tetragonal Ba-Sn compound Ba3Sn2 (space group P4_32_12), (1 0 0) surface plane, thickness t = 9.8 Å | MACE-MPA-0+D3(BJ) (machine-learned potential) | surface energy per unit area 0.63 J/m2
tetragonal W-Mn-Ga compound WMn2Ga (space group P4/mmm), (1 1 0) surface plane, thickness t = 8.4 Å | PET-OMat-S (machine-learned potential) | surface energy per unit area 2.17 J/m2